Simulation summary

| Compound | Space group | System | Method | Remark | Result |
|---|---|---|---|---|---|
| V8Cr | I4/mmm | - | r²SCAN | - | density of states within about 0.2 eV of the Fermi level 1.541 states/eV per atom |
| AgNiAl2 | Pmma | - | r2SCAN+rVV10 | - | density of states within about 0.2 eV of the Fermi level 0.298 states/eV per atom |
| Sc5Sb | Cmmm | external pressure of 0.5 GPa | GGA-PBEsol | - | density of states within about 0.2 eV of the Fermi level 1.522 states/eV per atom |
| Ti4IrNi3 | R-3m | +0.8% equibiaxial strain in (0001) | LDA | - | density of states within about 0.2 eV of the Fermi level 1.319 states/eV per atom |
| LuZr8 | P6/mmm | - | r2SCAN+SOC | - | density of states within about 0.2 eV of the Fermi level 0.615 states/eV per atom |
| vanadium(IV) sulfide | P4_2/mnm | strained +1.12% in shear between [001] and [110] | GGA-PBEsol | - | density of states within about 0.2 eV of the Fermi level 0.813 states/eV per atom; energy relative to the unstrained cell 0.434 meV/atom; shear stress 0.781 GPa |
| Au2InSb2 | P6_3/mmc | - | r²SCAN | doubtful | density of states within about 0.2 eV of the Fermi level 0.347 states/eV per atom |
| Mn2Mo3Pt2Ni3 | P4/mmm | - | BEEF-vdW | - | density of states within about 0.2 eV of the Fermi level 0.847 states/eV per atom; spin polarisation near the Fermi level -7.24 %; largest spin moment on one atom 3.416 μB |
| MnGa2Al6 | P-62m | -2% uniaxial strain along [0001] | LDA | - | density of states within about 0.2 eV of the Fermi level 0.303 states/eV per atom |
| Pd5S | C2/m | - | GGA-PBEsol | - | density of states within about 0.2 eV of the Fermi level 0.820 states/eV per atom; shear modulus (Hill average) 46.01 GPa; Young's modulus (Hill average) 127.2 GPa; Poisson's ratio (Hill average) 0.382; longitudinal speed of sound in a polycrystal 4.721 km/s; transverse speed of sound in a polycrystal 2.062 km/s |
| Co7Ga3 | C2/m | - | HSE06 | - | density of states within about 0.2 eV of the Fermi level 0.241 states/eV per atom; spin polarisation near the Fermi level -6.32 %; largest spin moment on one atom 2.202 μB |
| V3Mo2Cr4 | P-3m1 | - | LDA | - | density of states within about 0.2 eV of the Fermi level 0.577 states/eV per atom |
| BaCo6As2 | P4/mmm | - | LDA | - | density of states within about 0.2 eV of the Fermi level 1.116 states/eV per atom; spin polarisation near the Fermi level -20.47 %; largest spin moment on one atom 1.591 μB |
| Mg3CuO4 | Cmmm | - | WC | - | density of states within about 0.2 eV of the Fermi level 0.205 states/eV per atom; spin polarisation near the Fermi level -98.01 %; largest spin moment on one atom 0.571 μB |
| Mg2Cu | P4/mmm | - | LDA | - | density of states within about 0.2 eV of the Fermi level 0.371 states/eV per atom; mean Fermi velocity 9.273 10⁵ m/s; energy relative to the P-3m1 structure -67.13 meV/atom |
| CoNi7 | Fm-3m | -1% equibiaxial strain in (001) | LDA | - | density of states within about 0.2 eV of the Fermi level 1.517 states/eV per atom; spin polarisation near the Fermi level -79.42 %; largest spin moment on one atom 1.595 μB; energy relative to the unstrained cell 2.138 meV/atom; mean in-plane stress, positive in tension -3.538 GPa |
| TiPdCuIn | F-43m | - | LAK | - | density of states within about 0.2 eV of the Fermi level 0.498 states/eV per atom; mean Fermi velocity 3.492 10⁵ m/s |
| Pd5AuIn4 | P4/mmm | +3% biaxial strain in the (100) plane | SCAN | - | density of states within about 0.2 eV of the Fermi level 0.333 states/eV per atom |
| Ag3Pd2Sn | C2 | at 2.5 GPa | AM05 | - | density of states within about 0.2 eV of the Fermi level 0.349 states/eV per atom |
| Ta4VW | C2/m | strained +0.75% in shear between [010] and [001] | vdW-DF2 | - | density of states within about 0.2 eV of the Fermi level 1.252 states/eV per atom |
| AuPt2CoGe2 | P-6m2 | - | HSE06 | - | density of states within about 0.2 eV of the Fermi level 0.446 states/eV per atom |
| CrMo4Ni | P3m1 | - | GGA-PBEsol | - | density of states within about 0.2 eV of the Fermi level 1.182 states/eV per atom; spin polarisation near the Fermi level -1.33 % |
| Pb2Zn3SeTe4 | Immm | - | r²SCAN | - | density of states within about 0.2 eV of the Fermi level 0.267 states/eV per atom |
| Nb8Ga | I4/mmm | - | GGA-PBEsol | - | density of states within about 0.2 eV of the Fermi level 0.953 states/eV per atom |